GGA-PBEsol run on titanium aluminum oxide (TiAlO₃) (No. 161), (112̄0) slab, 9.9 Å thick finished: net magnetic moment μ = 0.20 μB per atom
r²SCAN run on cobalt nickel silicide (Co₂NiSi₆) (No. 139), (100) slab, 7.6 Å thick finished: calculated VBM–CBM gap = 0.00 eV
rVV10 run on InAlP2 (Pmc21), (010) surface, 13.8 Å film finished: ionization potential (IP) = 5.41 eV
PBE+D3(BJ) run on BiSb₃Se₃Te₃ (No. 8), neutral tellurium self-interstitial, 30-atom cell, chemical potentials of the pure elements finished: formation energy = 1.94 eV
GGA-PBE run on ordered Ge₀.₅Si₀.₅O₂ (No. 4) finished: atomic volume = 15.4 Å^3/atom
GGA-PBE run on intermetallic Fe₃Co₂Ni (No. 65) finished: net magnetic moment μ = 2.06 μB per atom
GGA-PBEsol run on Ga2AlAs3 (Cmc21) finished: harmonic mean of the directional hole effective masses = 0.146 m0, G_VRH = 39.90 GPa, E_VRH = 100.9 GPa, polycrystalline Poisson's ratio ν (Hill average) = 0.264, Vickers hardness (empirical model) = 6.025 GPa
PBEsol+D3(BJ) run on aluminum selenide (AlSe) (No. 12), nanosheet, 1 layer thick finished: conduction-band effective mass = 0.34 m0
r²SCAN+D3(BJ)-ATM run on indium aluminum phosphide (InAl₂P₃) (No. 156), neutral phosphorus vacancy (next to 1 Al and 3 In), 24-atom supercell under -2.4% (0001) biaxial strain ({111} of the parent cubic lattice), pure-element chemical potentials finished: formation energy = 2.23 eV
SevenNet-l3i5+D3(BJ) (machine-learned potential) run on gadolinium yttrium nitride (GdY₂N₃) (No. 164) finished: lowest Γ-point phonon frequency excluding acoustic modes (imaginary reported as negative) = 98.15 cm^-1
HSE run on SC16 GaAs(110) surface (No. 205), 7.3 Å thick (remark: doubtful: the cells may differ in a second way, such as a distortion that only some of them made, so their differences needn't come from the stated change) finished: electron affinity χ = 3.91 eV [measured: GaAs (F-43m): electron affinity = 4.07 eV (single crystal, (110) face, photoelectric threshold minus gap)]
r²SCAN run on ordered Mg₀.₅Zn₀.₅O(010) surface (No. 26), 22.4 Å thick finished: surface energy = 1.43 J m⁻²
GGA-PBEsol run on GeSi₄C(010) surface (No. 8), 5.4 Å thick finished: avg. NN distance rNN = 2.041 Å, vertical distance between the film's topmost and bottommost nuclei = 4.463 Å, minimum atomic pair distance r_min = 1.808 Å
GGA-PBEsol run on CdSnPAs (R3m), neutral Cd vacancy, 28-atom cell finished: mean outward NN displacement Δr around the defect = -0.498 Å, largest displacement magnitude among host-lattice atoms = 0.621 Å
GGA-PBE run on YNbO4 (P21), (100) surface, 15.3 Å film finished: ionization potential (IP) = 6.86 eV
r²SCAN run on 1T-SnSe₂ (No. 164), nanosheet, layer count 5 finished: electron affinity χ = 5.35 eV [measured: SnSe2 (P-3m1): electron affinity = 5.18 eV (n-type)]
GGA-PBEsol run on Ti₄C₃N (No. 221), neutral nitrogen vacancy, 32-atom cell, chemical potentials of the pure elements finished: formation energy = 3.19 eV
vdW-DF-cx run on alpha-Li₂O(110) surface, 13.1 Å thick finished: surface energy = 1.20 J m⁻²
GGA-PBEsol run on rock-salt HfN(001) surface (No. 225), 6.8 Å thick (remark: doubtful: it includes the strain energy of another functional's geometry) finished: surface energy = 1.89 J m⁻²
GGA-PBE run on aluminum oxide (Al₂O₃) (No. 160), neutral aluminum vacancy (6-fold site), calculated in a cell of 35 atoms finished: mean outward NN displacement Δr around the defect = 0.252 Å, largest displacement magnitude among host-lattice atoms = 0.269 Å
LDA run on titanium bromide (TiBr₄) (No. 15) (remark: doubtful: it includes the strain energy of another functional's geometry) finished: formation energy per atom = -1.52 eV per atom [measured: TiBr4 (Pa-3): formation enthalpy = -155 kcal/mol, or -1.34 eV/atom (298 K)]
MACE-MPA-0 (machine-learned potential) run on L10 NiCu(110) surface (No. 123), 10.5 Å thick finished: surface energy = 1.86 J m⁻²
r²SCAN run on NaLiPNbS₆ (No. 146) finished: calculated VBM–CBM gap = 0.84 eV
HSE06@PBE run on cesium rubidium oxide (CsRbO) (No. 119), (001) biaxial strain, ε∥ = -0.5% finished: calculated widest DOS gap near the Fermi level EF = 3.132 eV, calculated energy of the lowest unoccupied state relative to the highest occupied state = 3.132 eV
PET-MAD-S 1.6 (machine-learned potential) run on SnSi₂Ge₃(100) surface (No. 119), H-passivated thin film, t = 6.1 Å finished: excess energy per unit surface area vs. the bulk and free H₂ molecules = 0.363 J m⁻²
PBE+D3(BJ) run on β-InSe, nanosheet, layer count 2 finished: ionization potential (IP) = 5.67 eV
r²SCAN run on wurtzite GaSb(112̄0) surface (No. 186), 10.7 Å thick finished: electron affinity χ = 3.80 eV [measured: GaSb (zinc blende, F-43m): electron affinity = 4.06 eV]
LDA run on W4SSe7 (Cm) (remark: doubtful: it includes the strain energy of another functional's geometry) finished: formation energy per atom = -0.59 eV per atom
AM05 run on barium platinum silicide (BaPtSi₃) (No. 107), (100) slab, 8.8 Å thick (remark: doubtful: it includes the strain energy of another functional's geometry) finished: surface energy = 1.00 J m⁻²
SCAN run on ordered Sb₂Se₁.₅Te₁.₅, bismuth substituting for selenium (site 3 of 3) in a sheet, 1 out of 6 (remark: doubtful) finished: net μ_spin per cell = 1 μB, largest local magnetic moment (spin contribution) = 0.120 μB
GGA-PBEsol run on intermetallic PtSn₄ (No. 68) (remark: doubtful: it includes the strain energy of another functional's geometry) finished: formation energy per atom = -0.31 eV per atom
GGA-PBEsol run on AlBN₂, nanosheet finished: electron affinity χ = 1.97 eV